hexagonal ZrN (space group P-6m2) was studied in WC, where its single-crystal elastic constant C13 equals 90.23 GPa, its single-crystal elastic constant C33 equals 649.0 GPa and its single-crystal elastic constant C44 equals 80.08 GPa.
Within r2SCAN, delta-WN (space group P-6m2) is found to have a single-crystal elastic constant C13 of 282.9 GPa, a single-crystal elastic constant C33 of 732.5 GPa, a single-crystal elastic constant C44 of 129.1 GPa, a ν_VRH of 0.302, an isotropic aggregate V_P of 6.319 km/s and a v_t (polycrystal) of 3.362 km/s.
Within LDA, trigonal GaBPSb (space group P3m1) is found to have a single-crystal elastic constant C13 of 28.67 GPa, a single-crystal elastic constant C33 of 247.2 GPa, a single-crystal elastic constant C44 of 50.18 GPa, a ν_VRH of 0.213, an empirical-model Hv of 10.34 GPa and an isotropic aggregate V_P of 6.010 km/s.
trigonal SnSi₅C₆ (space group P31m) was studied in PBE, where its single-crystal elastic constant C13 equals 53.21 GPa, its single-crystal elastic constant C33 equals 482.0 GPa, its single-crystal elastic constant C44 equals 132.9 GPa, its ν_VRH equals 0.177, its empirical-model Hv equals 24.33 GPa and its isotropic aggregate V_P equals 10.07 km/s.